optB88-vdW//r2SCAN+rVV10 gives tricarbonyl(trimethylenemethane)ruthenium adsorbed on a-HfO2 with 6.7 F/nm² (1.19 nm² cell) (remark: not checked against measurements; one patch of a glass that a learned potential made; the slab has a lower form) a molecular ΔE_ads (negative for binding) of -1.08 eV.